According to r²SCAN+D3(BJ)-ATM, a neutral Cu-on-Lu antisite in LuCuO2 in P63/mmc (32-atom cell) has a total spin magnetic moment of the cell of 2 μB and a highest spin moment of any atom of 0.799 μB.
According to rMS-RPBEl, the (110) Rh₂FeTi₃ surface in P4/mmm, #123 (8.2 Å slab) has a near-Fermi-level density of states (DOS, window half-width ≈ 0.2 eV) of 0.791 states/eV per atom.
At the MACE-MPA-0 (machine-learned potential) level, the (101) surface of SrNi4In2 in I4/mcm (11.0 Å film) shows a γ_surf of 1.05 J m-2.
According to r2SCAN meta-GGA, Ga₃Sc₁₀Sb₃ in P6̄2m, #189 has a cell length a of 8.205 Å and a c lattice constant of 6.008 Å.
According to HSE06 hybrid DFT, a neutral Zr vacancy (next to 3 C) in Zr3AlCN in P-3m1 (36-atom cell, from the pure elements) (remark: doubtful: it includes the strain energy of another functional's geometry) has an energy of formation of 6.04 eV.
At the PET-MAD-S 1.6 (machine-learned potential) level, the (110) Ga₅YLa₄ surface in P4/mmm, #123 (10.3 Å slab) shows a γ_surf of 0.80 J m-2.
According to HSE06 hybrid DFT, Ba₂SO in Pnnm, #58 has a ρ of 4.922 g/cm³, a nearest-neighbor distance averaged over all atoms of 2.769 Å, an average distance from O to its 6 nearest neighbors of 2.946 Å and an average distance from S to its 6 nearest neighbors of 3.126 Å.
At the r²SCAN+D3(BJ) level, N substituting for O (6-fold site) in A-type Y2O3 in P-3m1 (1 in 18) (remark: doubtful: differences from other cells or methods may come from unequal k-meshes, smearings or other settings) shows a highest spin moment of any atom of 0.808 μB.
According to r2SCAN meta-GGA, Ag substituting for Cu in TaIrCu4 in F-43m (1 in 16) has a cell length a of 6.757 Å, an average of the 6 shortest interatomic distances from the doping site of 2.448 Å and a ΔV_atom/V_atom of 2.033 %.
At the HSE06 hybrid DFT level, the (100) surface of Li2MnTeO6 in C2 (4.7 Å film) shows a highest spin moment of any atom of 2.500 μB.
At the r2SCAN meta-GGA level, Cd substituting for In (site 2 of 6) in In6GaN2As5 in Cm (1 in 18) shows a cell length a of 6.975 Å, a lattice parameter b of 4.027 Å, a c lattice constant of 23.64 Å, an average of the 4 shortest interatomic distances from the doping site of 2.573 Å and a ΔV_atom/V_atom of -0.458 %.
At the OFR2 level, a Si_Al center (site 1 of 3) in Al₃Ag₅ in R3m, #160 (1-in-12 replacement) (remark: doubtful) shows a near-Fermi-level density of states (DOS, window half-width ≈ 0.4 eV) of 0.272 states/eV per atom.